| crystal | space group | functional | result |
|---|---|---|---|
| Ti3AsN | Cmcm | r2SCAN meta-GGA | Fermi-level DOS projected onto Ti 3d orbitals (per eV per Ti atom) 0.65; Fermi-level DOS projected onto As 4s orbitals (per eV per As atom) 0.007; Fermi-level DOS projected onto As 4p orbitals (per eV per As atom) 0.080; Fermi-level DOS projected onto N 2p orbitals (per eV per N atom) 0.046 |
| AlVCl6 | C2/c | HSE06 hybrid DFT | calculated lowest direct bandgap 2.88 eV |